{"compound": "Hg2Zn3MgS5Se", "space_group": "No. 8", "method": "DFT-LDA", "remark": "doubtful: it includes the strain energy of another functional's geometry", "mixing enthalpy with respect to Cm MgZn5S5Se and Cm MgHg5S5Se [meV atom⁻¹]": 11.96}